DFT results

C24H16S2 (P21/c, #14), at 2 gigapascals / HSE06+D3 / calculated lowest direct bandgap: 2.452 eV / hole effective mass m_h* harmonically averaged over directions: 2.246 mₑ
AlCl4F4Rb2Sc (I4/mmm, #139) / PET-MAD-S 1.6 (machine-learned potential) / formation energy: -3.05 eV per atom
As2CsMg3PZn (Pmm2, #25) / LDA / CBM effective mass: 0.20 mₑ
CsInSe3 (Cc, #9) / PBEsol / calculated bandgap: 1.39 eV
Ag3Ni2Y3 (P-62m, #189), +2% biaxial (0001) strain at constant perpendicular cell length / r2SCAN / calculated bandgap: 0.00 eV
Ti2Co3Cu2 (R3m) / SevenNet-l3i5 (machine-learned potential) / lowest Γ-point phonon frequency excluding acoustic modes (imaginary reported as negative): 39.92 cm-1
CrPt6V (P4/mmm, #123), -1.5% (001) biaxial strain / PBEsol / volume per atom: 14.2 Å^3/atom
AsCo2MgP (Cm, #8) / HISS (remark: doubtful: it includes the strain energy of another functional's geometry) / configurational energy (I4mm ordering taken as zero): -5.449 meV/atom